Simulation summary

Crystal  Space group  System  Functional  Result
Ca₃SeTe₂  P3̄m1  -  GGA-PBEsol  lowest q = 0 optical phonon frequency ν_opt (minus sign if imaginary) 75.13 1/cm; average high-frequency dielectric constant 6.608; directionally averaged long-wavelength refractive index 2.571; birefringence Δn (ne − no) -0.013
C12H10Cl2HgN2O4  P-1  at 1 GPa  PBEsol+D3(BJ)  computed band gap 1.96 eV
Ge₅Si₄C₃  Pm  +1.8% shear strain between [001] and [010]  r2SCAN meta-GGA  DOS within ~0.4 eV of EF 0.069 states/eV per atom; E(ε) − E(0) 1.243 meV/atom; τ 1.354 GPa
tin(II) selenide  Pm3̄m  -  MS2  DOS within ~0.2 eV of EF 0.515 states/eV per atom